DFT results

| crystal | system | theory | remark | result |
|---|---|---|---|---|
| isolated neutral Sr–Pb atom pair | lowest electronic state found, relative to the separate atoms | scalar-relativistic LDA | not checked against measurements | interaction energy ΔE_int at 0.35 Å 10531.3 eV; interaction energy ΔE_int at 0.4 Å 7264.8 eV; interaction energy ΔE_int at 0.45 Å 5098.5 eV; interaction energy ΔE_int at 0.5 Å 3642.1 eV; interaction energy ΔE_int at 0.6 Å 1997.8 eV; interaction energy ΔE_int at 0.7 Å 1177.4 eV |
| an isolated pair of neutral Te and Bi atoms | lowest electronic state found, relative to the separate atoms | scalar-relativistic LDA | not checked against measurements; lacks spin-orbit coupling, which matters here | interaction energy ΔE_int at 1.2 Å 157.4 eV; interaction energy ΔE_int at 1.3 Å 103.6 eV; interaction energy ΔE_int at 1.4 Å 68.70 eV; interaction energy ΔE_int at 1.5 Å 45.48 eV; interaction energy ΔE_int at 1.6 Å 29.71 eV; interaction energy ΔE_int at 1.8 Å 11.25 eV |
| isolated neutral He–I atom pair | lowest electronic state found, relative to the separate atoms | scalar-relativistic PBE0 | not checked against measurements | interaction energy ΔE_int at 0.8 Å 62.65 eV; interaction energy ΔE_int at 0.9 Å 40.19 eV; interaction energy ΔE_int at 1 Å 26.48 eV; interaction energy ΔE_int at 1.1 Å 17.97 eV; interaction energy ΔE_int at 1.2 Å 12.49 eV; interaction energy ΔE_int at 1.3 Å 8.835 eV |
| isolated neutral Ir–Au atom pair | lowest electronic state found, relative to the separate atoms | scalar-relativistic ωB97M-V | not checked against measurements; lacks spin-orbit coupling, which matters here | interaction energy ΔE_int at 2 Å 1.334 eV; interaction energy ΔE_int at 2.2 Å -1.162 eV; interaction energy ΔE_int at 2.4 Å -1.944 eV |
| isolated neutral Ga–W atom pair | lowest electronic state found, relative to the separate atoms | scalar-relativistic r2SCAN | not checked against measurements | interaction energy ΔE_int at 0.35 Å 7994.7 eV; interaction energy ΔE_int at 0.4 Å 5402.6 eV; interaction energy ΔE_int at 0.45 Å 3785.3 eV; interaction energy ΔE_int at 0.5 Å 2720.2 eV; interaction energy ΔE_int at 0.6 Å 1444.0 eV; interaction energy ΔE_int at 0.7 Å 786.4 eV |
| isolated neutral K–Sr atom pair | lowest electronic state found, relative to the separate atoms | scalar-relativistic CCSD(T) | not checked against measurements | interaction energy ΔE_int at 2.6 Å 2.135 eV; interaction energy ΔE_int at 2.8 Å 1.498 eV; interaction energy ΔE_int at 3 Å 1.010 eV; interaction energy ΔE_int at 3.25 Å 0.527 eV; interaction energy ΔE_int at 3.5 Å 0.214 eV; interaction energy ΔE_int at 3.75 Å 0.038 eV |
| isolated neutral I–Pt atom pair | lowest electronic state found, relative to the separate atoms | scalar-relativistic MP2 | not checked against measurements; lacks spin-orbit coupling, which matters here | interaction energy ΔE_int at 2 Å -0.506 eV; interaction energy ΔE_int at 2.2 Å -2.365 eV |
| isolated neutral Fe–In atom pair | lowest electronic state found, relative to the separate atoms | scalar-relativistic ωB97M-V | not checked against measurements | interaction energy ΔE_int at 0.7 Å 602.1 eV; interaction energy ΔE_int at 0.8 Å 364.8 eV; interaction energy ΔE_int at 0.9 Å 233.2 eV; interaction energy ΔE_int at 1 Å 151.9 eV; interaction energy ΔE_int at 1.1 Å 99.95 eV; interaction energy ΔE_int at 1.2 Å 65.76 eV |
| an isolated pair of neutral K and Zn atoms | lowest electronic state found, relative to the separate atoms | scalar-relativistic ωB97M-V | not checked against measurements | interaction energy ΔE_int at 0.2 Å 10638.7 eV; interaction energy ΔE_int at 0.25 Å 6527.9 eV; interaction energy ΔE_int at 0.3 Å 4199.6 eV; interaction energy ΔE_int at 0.35 Å 2841.3 eV; interaction energy ΔE_int at 0.4 Å 2014.8 eV; interaction energy ΔE_int at 0.45 Å 1479.2 eV |
| isolated neutral La–Hg atom pair | lowest electronic state found, relative to the separate atoms | scalar-relativistic ωB97M-V | not checked against measurements | interaction energy ΔE_int at 0.9 Å 573.7 eV; interaction energy ΔE_int at 1 Å 359.3 eV; interaction energy ΔE_int at 1.1 Å 228.3 eV; interaction energy ΔE_int at 1.2 Å 147.8 eV; interaction energy ΔE_int at 1.3 Å 97.58 eV; interaction energy ΔE_int at 1.4 Å 65.56 eV |
| isolated neutral Mg–Ni atom pair | lowest electronic state found, relative to the separate atoms | scalar-relativistic ωB97M-V | not checked against measurements | interaction energy ΔE_int at 1 Å 52.10 eV; interaction energy ΔE_int at 1.1 Å 32.23 eV; interaction energy ΔE_int at 1.2 Å 20.38 eV; interaction energy ΔE_int at 1.3 Å 13.14 eV; interaction energy ΔE_int at 1.4 Å 8.587 eV; interaction energy ΔE_int at 1.5 Å 5.635 eV |
| isolated neutral V–Re atom pair | lowest electronic state found, relative to the separate atoms | scalar-relativistic CCSD(T) | not checked against measurements | interaction energy ΔE_int at 0.4 Å 4361.3 eV; interaction energy ΔE_int at 0.45 Å 3041.0 eV; interaction energy ΔE_int at 0.5 Å 2177.8 eV; interaction energy ΔE_int at 0.6 Å 1185.0 eV; interaction energy ΔE_int at 0.7 Å 661.4 eV; interaction energy ΔE_int at 0.8 Å 370.6 eV |
| isolated neutral Al–Hg atom pair | lowest electronic state found, relative to the separate atoms | scalar-relativistic PBE0 | not checked against measurements | interaction energy ΔE_int at 0.25 Å 9755.9 eV; interaction energy ΔE_int at 0.3 Å 6259.0 eV; interaction energy ΔE_int at 0.35 Å 4221.4 eV; interaction energy ΔE_int at 0.4 Å 2949.4 eV; interaction energy ΔE_int at 0.45 Å 2105.9 eV; interaction energy ΔE_int at 0.5 Å 1529.8 eV |
| isolated neutral Mg–Pb atom pair | lowest electronic state found, relative to the separate atoms | scalar-relativistic PBE0 | not checked against measurements | interaction energy ΔE_int at 0.6 Å 829.2 eV; interaction energy ΔE_int at 0.7 Å 498.6 eV; interaction energy ΔE_int at 0.8 Å 315.6 eV; interaction energy ΔE_int at 0.9 Å 203.3 eV |
| isolated neutral C–Te atom pair | lowest electronic state found, relative to the separate atoms | scalar-relativistic LDA | not checked against measurements | interaction energy ΔE_int at 1.6 Å -4.241 eV; interaction energy ΔE_int at 1.8 Å -6.139 eV |
| isolated neutral Cl–Xe atom pair | lowest electronic state found, relative to the separate atoms | scalar-relativistic Hartree-Fock | not checked against measurements | interaction energy ΔE_int at 1.2 Å 87.96 eV; interaction energy ΔE_int at 1.3 Å 60.56 eV; interaction energy ΔE_int at 1.4 Å 41.77 eV; interaction energy ΔE_int at 1.5 Å 29.12 eV; interaction energy ΔE_int at 1.6 Å 20.64 eV; interaction energy ΔE_int at 1.8 Å 10.66 eV |
| isolated neutral N–Pd atom pair | lowest electronic state found, relative to the separate atoms | scalar-relativistic PBE0 | not checked against measurements | interaction energy ΔE_int at 0.15 Å 10553.1 eV; interaction energy ΔE_int at 0.2 Å 6185.0 eV; interaction energy ΔE_int at 0.25 Å 3868.2 eV; interaction energy ΔE_int at 0.3 Å 2523.3 eV; interaction energy ΔE_int at 0.35 Å 1716.8 eV; interaction energy ΔE_int at 0.4 Å 1215.2 eV |
| isolated neutral As–Bi atom pair | lowest electronic state found, relative to the separate atoms | scalar-relativistic Hartree-Fock | not checked against measurements | interaction energy ΔE_int at 0.35 Å 9439.2 eV; interaction energy ΔE_int at 0.4 Å 6532.0 eV; interaction energy ΔE_int at 0.45 Å 4619.3 eV; interaction energy ΔE_int at 0.5 Å 3295.0 eV; interaction energy ΔE_int at 0.6 Å 1769.6 eV; interaction energy ΔE_int at 0.7 Å 1030.2 eV |
| isolated neutral Sr–Mo atom pair | lowest electronic state found, relative to the separate atoms | scalar-relativistic PBE0 | not checked against measurements | interaction energy ΔE_int at 2.4 Å 0.798 eV; interaction energy ΔE_int at 2.6 Å 0.481 eV; interaction energy ΔE_int at 2.8 Å -0.049 eV; interaction energy ΔE_int at 3 Å -0.344 eV |
| isolated neutral Ti–Mn atom pair | lowest electronic state found, relative to the separate atoms | scalar-relativistic r2SCAN | not checked against measurements | interaction energy ΔE_int at 0.2 Å 10293.6 eV; interaction energy ΔE_int at 0.25 Å 6357.5 eV; interaction energy ΔE_int at 0.3 Å 4074.6 eV; interaction energy ΔE_int at 0.35 Å 2726.1 eV; interaction energy ΔE_int at 0.4 Å 1905.4 eV; interaction energy ΔE_int at 0.45 Å 1385.6 eV |
| an isolated pair of neutral Se and Ta atoms | lowest electronic state found, relative to the separate atoms | scalar-relativistic r2SCAN | not checked against measurements; lacks spin-orbit coupling, which matters here | interaction energy ΔE_int at 1.6 Å 9.285 eV; interaction energy ΔE_int at 1.8 Å -0.321 eV; interaction energy ΔE_int at 2 Å -4.130 eV |
| isolated neutral Sc–Zn atom pair | lowest electronic state found, relative to the separate atoms | scalar-relativistic LDA | not checked against measurements | interaction energy ΔE_int at 0.2 Å 11525.1 eV; interaction energy ΔE_int at 0.25 Å 7011.5 eV; interaction energy ΔE_int at 0.3 Å 4513.5 eV; interaction energy ΔE_int at 0.35 Å 3067.7 eV; interaction energy ΔE_int at 0.4 Å 2184.1 eV; interaction energy ΔE_int at 0.45 Å 1588.4 eV |
| isolated neutral P–Fe atom pair | lowest electronic state found, relative to the separate atoms | scalar-relativistic ωB97M-V | not checked against measurements | interaction energy ΔE_int at 0.2 Å 7479.1 eV; interaction energy ΔE_int at 0.25 Å 4764.8 eV; interaction energy ΔE_int at 0.3 Å 3115.0 eV; interaction energy ΔE_int at 0.35 Å 2111.7 eV; interaction energy ΔE_int at 0.4 Å 1480.3 eV; interaction energy ΔE_int at 0.45 Å 1064.2 eV |
| isolated neutral Xe–Hg atom pair | lowest electronic state found, relative to the separate atoms | scalar-relativistic LDA | not checked against measurements | interaction energy ΔE_int at 0.9 Å 576.4 eV; interaction energy ΔE_int at 1 Å 365.7 eV; interaction energy ΔE_int at 1.1 Å 234.6 eV; interaction energy ΔE_int at 1.2 Å 152.7 eV; interaction energy ΔE_int at 1.3 Å 101.0 eV; interaction energy ΔE_int at 1.4 Å 67.87 eV |